Computed values

(010)-oriented Y₇Ru₂Te₂ surface (space group Imm2) / r²SCAN / E_surf 0.77 J/m2